r²SCAN+rVV10 run on MgIn4SnSe8 (R3m) finished: unscreened free-carrier plasma energy ħω_p = 2.00 eV, lowest principal unscreened plasma frequency = 1.94 eV, energy of the lowest-lying plasmon = 15.63 eV, interband threshold energy Eib = 0.34 eV, solar absorptance αs (opaque) = 75 %, visible light transmission (VLT) through a 10 nm film = 67 %
r²SCAN run on YbAg2Se2 (P-3m1) finished: unscreened free-carrier plasma energy ħω_p = 0.48 eV, lowest principal unscreened plasma frequency = 0.41 eV, energy of the lowest-lying plasmon = 10.23 eV, solar absorptance αs (opaque) = 75 %, visible light transmission (VLT) through a 10 nm film = 67 %, bandwidth of hyperbolic dispersion = 0.00 eV
r²SCAN+rVV10 run on Ni2SeTaTe2 (P21/m) finished: unscreened free-carrier plasma energy ħω_p = 2.23 eV, lowest principal unscreened plasma frequency = 0.76 eV, energy of the lowest-lying plasmon = 18.46 eV, solar absorptance αs (opaque) = 59 %, visible light transmission (VLT) through a 10 nm film = 33 %, bandwidth of hyperbolic dispersion = 0.26 eV
r²SCAN run on Co3Ge2La (P63/mmc) finished: unscreened free-carrier plasma energy ħω_p = 2.94 eV, lowest principal unscreened plasma frequency = 1.96 eV, energy of the lowest-lying plasmon = 15.11 eV, −ε′/ε″ (633 nm) = 0.13, solar absorptance αs (opaque) = 44 %, visible light transmission (VLT) through a 10 nm film = 32 %